{"formula": "YCo2Ni2B", "sg": "C222", "xc": "DFT (PBEsol)", "energy of mixing from YNi4B and YCo4B in the P6/mmm structure [meV/atom]": 8.592}